Computed values

Ca₂ZnO₃ [No. 36]
functional: r2SCAN, averaged at 300 K, over all directions
average effective mass of holes: 2.37 m_0